Simulation summary

With r2SCAN, we obtain for a chemically disordered alloy of Cd0.75Zn0.25TiO3 (R-3, #148) a volume of 11.4 Å³ per atom. Calculations on monoclinic Au1 B1 O3 (P21/c, #14) with r2SCAN+rVV10 yield a volume of 11.6 Å³ per atom. With r2SCAN, we obtain for a chemically disordered alloy of Sc0.125La0.875VO4 (I41/amd, #141) a volume of 14.8 Å³ per atom. Calculations on rhombohedral SiTe (silicon monotelluride) (R-3m, #166) with r2SCAN+rVV10 yield a volume of 25.8 Å³ per atom.